First-principles data

Crystal, System, Method, Remark, Result
"InGaZnO4 (amorphous, bare surface)", "C atom (in C2H5; bonded to 3 H and C) of reacted AlEt3 (split into C4H10Al (on O) and C2H5 (on Ga)), coverage = 0.86/nm2", HSE06 ΔSCF on r2SCAN+rVV10 geometries, "its lab check passed, but had no case like this; one small patch, and a learned potential made the glass; other products may be lower", C 1s core-electron binding energy (CEBE) from the adsorbate-free substrate's vacuum level on a scale anchored to one measured line 290.67 eV
4-atom Rh cluster on α-SiO2(101) (cristobalite) with a surface F density of 4.9 nm⁻², "most stable configuration found, no reaction with the surface", rev-vdW-DF2, the same calculation in r2SCAN+rVV10 missed its lab check; rests on an intact structure that is metastable against reacting with the surface; a cluster changed between flat and heaped in this method; the flat form isn't level, ΔE per atom relative to bulk metal 3.08 eV; cluster binding energy per atom with respect to atoms in vacuum (> 0 if bound) 3.03 eV; splitting energy into 2-atom + 2-atom adsorbed clusters 4.60 eV
P21/c monoclinic phase of ZrO2 with Lu dopants on 6.25% of cation sites and Ta co-dopants on 6.25%, "unstressed, disorder represented by a single Zr28Lu2Ta2O64 quasirandom cell", r²SCAN, -, "εr^S (static, mean) 20.3; smallest principal static relative permittivity, strain-clamped 16.6; intermediate principal component of the static permittivity tensor (clamped) 21.4; highest principal static k value at fixed strain 23.1"
reaction AlH* → Al* + H* on the Al/Ni-terminated NiAl(110) surface, -, harmonic transition-state theory on rev-vdW-DF2, this method missed its lab check on barriers, "log10(k1/s⁻¹), forward step, T = 200 °C 7.1; log10(k1/s⁻¹), forward step, T = 300 °C 8.2; log10(k1/s⁻¹), forward step, T = 400 °C 8.9; log₁₀(k_−1/s⁻¹), reverse step, per site with θ = 1 for each reacting adsorbate, T = 300 °C 10.9"